Simulation summary

compound & symmetry & system & method & remark & result \\
\hline
monoclinic ZrO2 & P21/c & Ge on Zr's site next to Mg on Zr's site & DFT (r2SCAN) & - & association energy (Ge$_{\mathrm{Zr}}^{0}$ + Mg$_{\mathrm{Zr}}^{-2}$ ⇌ (Ge$_{\mathrm{Zr}}$–Mg$_{\mathrm{Zr}}$)$^{-2}$, positive if bound) 0.21 eV; association energy (Ge$_{\mathrm{Zr}}^{-2}$ + Mg$_{\mathrm{Zr}}^{-2}$ ⇌ (Ge$_{\mathrm{Zr}}$–Mg$_{\mathrm{Zr}}$)$^{-4}$, positive if bound) -0.37 eV \\
TiO2 & - & Sn migration by the interstitial mechanism, anatase, charge +4 & RPA+ on r2SCAN's orbitals & In r2SCAN a form with the displaced host atom further from the guest, or the host further rearranged, lies up to 0.2 eV below the lowest compact form; this method missed its lab check & migration barrier in all three dimensions 1.39 eV \\
Ti6PdSb & Pm-3 & (110) surface, ending in half a plane of PdSb over 2 Ti & DFT (r2SCAN) & - & γ$_{avg}$ 1.92 J m⁻²; tensile surface stress averaged over both faces and all in-plane directions 1.9 N/m \\
theta-TaN & - & dilute Mg replacing Ta (Mg$_{\mathrm{Ta}}$) & DFT (r2SCAN) & - & solution energy E$_{sol}$ at solute saturation 2.93 eV; solute relaxation volume -0.6 Å³ per solute atom \\
SrCuS$_{0.767}$Te$_{0.233}$F & No. 129 & random substitutional alloy & DFT (r2SCAN) & - & volume per atom 18 Å3/atom \\
Zr6ON & R-3 & (10-11) surface, ending in half a plane of O over Zr & DFT (r2SCAN) & - & work function 3.4 eV \\
quartz (SiO$_{2}$) & No. 154 & Cu interstitial (Cu$_{\mathrm{i}}$) & hybrid DFT (HSE06) & the host may rearrange around Cu_i(-1) & metastable acceptor ionization energy (0/-1) 5.24 eV; metastable transition level ε(0/-1) measured down from the CBM 2.54 eV \\
monoclinic CdCu$_{2}$SiTe$_{2}$S$_{2}$ & No. 5 & (001) facet, outermost layer a half-occupied layer of Cd, subsurface Te, from the bulk band edges & DFT (r2SCAN) & - & ionization energy 4.7 eV \\